Simulation summary

When a (10-10) film of Rb2LiCrI6 (about 14 Å thick (on the ordered crystal's own axes), with Cl for the outermost I) is calculated with HSE03, the ionization potential is 5.63 eV.
We ran HSE on a (10-11) slab of rhombohedral scandium(III) telluride (Sc2Te3) (space group R-3c, no. 167) (8.9 Å film) and found that its ionization potential is 5.79 eV.
We ran r²SCAN on an orthorhombic NaCdAs(001) slab (space group Pnma, no. 62) (8.0 Å film) and found that its ionization potential is 3.23 eV.
When the (11-20) surface of Eu2PI (space group R-3m) (4.3 Å film) is calculated with r²SCAN, the ionization potential is 2.55 eV.
When an orthorhombic Rb2PdCl3I(110) slab (space group Amm2, no. 38) (4.1 Å film) is calculated with r²SCAN, the ionization potential is 5.80 eV.
When a sheet of hexagonal Te2Se (space group P6_3mc, no. 186) (4 layers) is calculated with HSE06+D3(BJ) (remark: doubtful), the ionization potential is 5.93 eV.
We ran r2SCAN+D3(BJ) on a sheet of monoclinic Pt2STe3 (space group C2/m, no. 12) (1 layer) and found that its ionization potential is 4.85 eV.
When a trigonal Sn2NiF6(10-10) slab (space group P-3, no. 147) (10.1 Å film) is calculated with r²SCAN, the ionization potential is 6.30 eV.
When the (101) surface of CdCoOS (space group P4/nmm) (10.2 Å film) is calculated with r²SCAN, the ionization potential is 5.07 eV.
We ran HSE on a rhombohedral PbSnSSe(11-20) slab (space group R3m, no. 160) (4.2 Å film) (remark: doubtful: the cells may differ in a second way, such as a distortion that only some of them made, so their differences needn't come from the stated change) and found that its ionization potential is 4.99 eV.
When a monoclinic SrMn2F6(010) slab (space group C2/m, no. 12) (6.1 Å film) is calculated with r2SCAN+rVV10 (remark: not the ground state), the ionization potential is 4.66 eV.
When a sheet of monoclinic Hf2S3Te (space group C2/m, no. 12) (1 layer) is calculated with r²SCAN (remark: doubtful), the ionization potential is 5.22 eV.
We ran GGA-PBEsol on a tetragonal BaCdBiF(100) slab (space group P4/nmm, no. 129) (9.3 Å film) and found that its ionization potential is 2.95 eV.
We ran r2SCAN+rVV10 on a hexagonal MgCuAs(10-10) slab (space group P6_3mc, no. 186) (7.1 Å film) and found that its ionization potential is 4.46 eV.
We ran DFT-LDA on a (010) slab of monoclinic aluminum niobate (AlNbO4) (space group C2/c, no. 15) (10.1 Å film) and found that its ionization potential is 7.29 eV.
When the (010) surface of NaBi2NbO6 (space group P21/c) (9.1 Å film) is calculated with GAM, the ionization potential is 5.48 eV.
When the (010) surface of InBiS2 (space group C2/m) (9.3 Å film) is calculated with r2SCAN+SOC, the ionization potential is 4.94 eV.
When an orthorhombic Li2RuSnO6(100) slab (space group Pnn2, no. 34) (4.9 Å film) is calculated with GGA-PBEsol, the ionization potential is 5.83 eV.
When a sheet of hafnium disulfide (HfS2) is calculated with r²SCAN, the ionization potential is 6.73 eV.
When a trigonal AlGeO3(11-20) slab (space group P-31m, no. 162) (7.3 Å film) is calculated with HSE, the ionization potential is 8.31 eV.
We ran r²SCAN on a rosiaite-type manganese antimonate(11-20) slab (7.8 Å film) and found that its ionization potential is 6.14 eV.
When the (11-20) surface of In5P4As (space group R-3m) (3.9 Å film) is calculated with HISS, the ionization potential is 4.98 eV.
We ran r²SCAN on an antifluorite magnesium silicide(111) slab (14.6 Å film) and found that its ionization potential is 3.35 eV.
We ran rVV10 on a sheet of Y2CI2 (space group P-3m1) (2 layers) and found that its ionization potential is 5.22 eV.